Computed values

rhombohedral Mn5Fe3 (space group R32); SevenNet-l3i5 (machine-learned potential) (remark: doubtful: the cell and its end members may not have kept one structure); enthalpy of mixing ΔH_mix with respect to pure Pm-3n manganese and Pm-3n iron: 61.17 meV per atom
rhombohedral Mn3Fe5 (space group R32); GGA-PBEsol (remark: doubtful: the cell isn't fully relaxed); enthalpy of mixing ΔH_mix with respect to pure Pm-3n manganese and Pm-3n iron: 43.67 meV per atom; Poisson's ratio (Voigt–Reuss–Hill average): 0.327; longitudinal wave speed c_L in a polycrystal: 6.429 km/s; transverse wave speed c_T in a polycrystalline solid: 3.259 km/s; elastic-constant Debye temperature T_D: 497.9 K